At the PBEsol level, a neutral Au vacancy in ZrAuInSn (Pmmm) (32-atom cell, from the pure elements) shows a formation energy of 1.06 eV. According to HSE06, a neutral Fe-on-Sn antisite in Y₃FeAl₃Sn₂ (P6̄2m) (27-atom cell, from the pure elements) (remark: doubtful: it includes the strain energy of another functional's geometry) has a formation energy of -0.08 eV. According to AM05, a neutral Cd monovacancy (next to 1 O) in Cd₂OS (P3m1) (36-atom cell, from the pure elements) has a formation energy of 3.34 eV. According to r2SCAN, a neutral interstitial C atom in CaLa₄Se₅ (I4/m) (30-atom cell, from the pure elements) has a formation energy of 1.66 eV. At the r2SCAN+D3(BJ) level, a neutral interstitial C atom in titanium monotelluride (P4/nmm) (32-atom cell, Ti-rich) shows a formation energy of 1.78 eV. At the LDA level, a neutral native Cs interstitial in Cs₂SeS₂ (Cmc2₁) (40-atom cell, from the pure elements) (remark: doubtful: it includes the strain energy of another functional's geometry) shows a formation energy of -0.54 eV. According to r2SCAN+D4, a neutral Zn-on-Cd antisite in MgCdZn₂Se₄ (Pmm2) (32-atom cell, from the pure elements) has a formation energy of -0.16 eV. According to HSE06, a neutral native Rb interstitial in Rb₆AlSb₃ (P2₁/m) (40-atom cell, from the pure elements) (remark: doubtful: it includes the strain energy of another functional's geometry) has a formation energy of 1.57 eV. According to r2SCAN, a neutral K monovacancy (site 2 of 3) in K₃NaZn₂Sn₂ (Pm) (32-atom cell, from the pure elements) has a formation energy of 1.35 eV. At the SevenNet-0 (machine-learned potential) level, a neutral Ge monovacancy (4-fold site) in Nb₄Pt₅Ge₅ (P1) (28-atom cell, from the pure elements) shows a formation energy of 2.61 eV. According to r2SCAN, a neutral Mg-on-Rh antisite (14-fold site) in MgZr₃Rh₄ (R3̄m) (32-atom cell, from the pure elements) has a formation energy of 1.73 eV. According to PET-OMat-S (machine-learned potential), a neutral native Ir interstitial in IrAsTe (P2₁/c) (24-atom cell, from the pure elements) has a formation energy of 2.86 eV. According to PET-OMat-S (machine-learned potential), a neutral La monovacancy in LaScGa₂ (P4/mmm) (32-atom cell, from the pure elements) has a formation energy of 1.49 eV. At the LDA level, a neutral Ru vacancy in VRuCoSi3 (R3m) (24-atom cell, from the pure elements) (remark: doubtful: it includes the strain energy of another functional's geometry) shows a formation energy of 1.68 eV. According to LDA, a neutral Cl-on-Br antisite in BaClBr (Pnma) (24-atom cell, from the pure elements) (remark: doubtful: it includes the strain energy of another functional's geometry) has a formation energy of -0.20 eV. At the PBEsol level, a neutral Zn monovacancy (site 2 of 2) in TaIrZn₂ (I4̄m2) (32-atom cell, from the pure elements) shows a formation energy of 0.72 eV.